{"compound": "a free-standing (100) film of 6 cation layers cut from antipolar orthorhombic (Pbca) Hf0.5Zr0.5O2", "system": "indexed on a 10.0 × 5.2 × 5.1 Å cell, Hf and Zr in alternate planes, with 2 H2O taken up on each face per 27 Å² cell", "method": "PBEsol on r2SCAN+rVV10 geometries", "remark": "the same calculation in r2SCAN+rVV10 missed its lab check; the bare film is only metastable", "energy change from the bare film (per H2O taken up, negative if favorable) [eV]": -1.640}
{"compound": "a free-standing (010) film of 6 cation layers cut from polar orthorhombic (Pca21) ZrO2", "system": "polar axis c, with 2 HF taken up on each face per 27 Å² cell", "method": "HSE06 on r2SCAN+rVV10 geometries", "remark": "not checked against measurements; the bare film is only metastable", "energy change from the bare film (per HF taken up, negative if favorable) [eV]": -2.154}